Computed values

crystal, system, method, remark, stable charge across the gap of amorphous InGaZnO4 [e]
Sc replacing Al near the interface of an amorphous Al2O3 layer on amorphous InGaZnO4, "0.5 Å from interface 2 in a-Al2O3, coordinated by 4 O", r2SCAN meta-GGA, one site in one model; shallow levels aren't counted, 0.00